Calculated properties

Formula & Space group & Case & Theory & Remark & Result \\
\hline
NaAgF4 & Fmmm & Ca substitutional on Na (Ca_Na), 1-in-4 replacement & DFT (PBEsol) & doubtful: it relaxed to a cell whose proportions differ from the given one's by over 8% & total spin magnetic moment of the cell 1 μ_B; maximum local spin moment 0.127 μ_B \\
MgSc6Ir5 (001) & Immm & 13.7 Å thin film & DFT (r2SCAN) & - & mean nearest-neighbour (NN) spacing 2.735 angstrom; slab thickness between the outermost nuclei 11.91 angstrom; minimum nearest-neighbour distance 2.642 angstrom \\
BaTeSe & Imm2 & neutral Se-on-Te antisite (4-fold site), 36-atom cell & DFT (r2SCAN) & - & density of electronic states g(E) within roughly 0.4 eV on either side of the Fermi level 0.171 states/eV per atom \\
Sr2NF & Fd-3m & - & SevenNet-l3i5 (machine-learned potential) & without LO-TO splitting & highest-frequency Γ mode without LO–TO splitting 401 cm-1 \\
TaMoIr3Co3 & Amm2 & - & HSE12 & doubtful: the cells may be in different spin or electronic states, so their differences needn't come from the stated change & density of electronic states g(E) within roughly 0.4 eV on either side of the Fermi level 0.301 states/eV per atom \\
HfZrSnS6 & R3 & atomically thin sheet, 3 layers thick & rVV10 & - & electron affinity 6.1 eV \\
Zr2TiGa2 & C2/m & Sc substitutional on Ti (Sc_Ti), 1-in-7 replacement & DFT (r2SCAN) & - & substitution energy 0.0 eV \\
Cr4N (010) & Fdd2 & 9.2 Å thin film & GAM & - & calculated band gap 0.0 eV \\
Mo3S3Se2Te & P3m1 & P substitutional on Te (P_Te), 1-in-4 replacement & r²SCAN+D3(BJ) & - & calculated energy separation between the highest filled and lowest empty states 0.000 eV \\
ThCr2Si2-type RbCo2Se2 (100) & - & 7.6 Å thin film & HSE03 & - & density of electronic states g(E) within roughly 0.2 eV on either side of the Fermi level 0.076 states/eV per atom; DOS spin polarization near E_F -98.36 %; maximum local spin moment 2.370 μ_B \\
Pt2Al & - & (100) thin film, thickness ≈ 11 Å, Au substituted for the outermost Pt & HISS & - & calculated band gap 0.0 eV \\
NbF4 & I4/mmm & atomically thin sheet, 3 layers thick & DFT-LDA & doubtful: the average over energy may be far from the value at the Fermi level itself, and can even change the other way & density of electronic states g(E) within roughly 0.2 eV on either side of the Fermi level 0.660 states/eV per atom \\